With r2SCAN, we obtain for triclinic Hf3SnO8 (P1) a total magnetic moment per atom of 0.00 μB per atom. With r²SCAN+rVV10, we obtain for cubic Ag(100) on a hexagonal Ti2AlC(0001) substrate, lattice match 2 a work of separation of 3.23 J m-2, a shortest film–substrate distance of 2.65 Å and a contact potential difference Φ(Ag) − Φ(Ti2AlC) of -0.508 eV. Calculations on orthorhombic CrB4(001) on a rhombohedral LaAlO3(0001) substrate with r²SCAN+rVV10 yield a shortest film–substrate distance of 1.45 Å and a potential step due to the interface dipole of 1.74 eV. Calculations on Cmc21 K2Se3(010) on I-4 Cu2ZnSnS4(001) with r²SCAN+rVV10 with HSE06 band edges yield a valence-band edge of K2Se3 above that of Cu2ZnSnS4 of -0.461 eV and a conduction-band edge of K2Se3 above that of Cu2ZnSnS4 of -0.307 eV. With r²SCAN+rVV10, we obtain for cubic KI(100) on a cubic Ge(111) substrate, lattice match 2 a work of separation of 0.363 J m-2, a shortest film–substrate distance of 3.03 Å and a potential step due to the interface dipole of -1.73 eV. Calculations on cubic TiN(100) on a cubic BaZrO3(100) substrate with r²SCAN+rVV10 (remark: this method failed a lab check: work of separation) yield a work of separation of 2.56 J m-2. With r²SCAN+rVV10, we obtain for 6H SiC(0001)B on Pn-3m Cu2O(111) a work of separation of 2.55 J m-2, a shortest film–substrate distance of 1.67 Å and a potential step due to the interface dipole of -0.0812 eV. With r²SCAN+rVV10, we obtain for Fm-3m Pd(110) on Pm-3m NdCd(110), fit 2 a work of separation of 4.16 J m-2, a shortest film–substrate distance of 2.73 Å and a contact potential difference Φ(Pd) − Φ(NdCd) of 1.36 eV.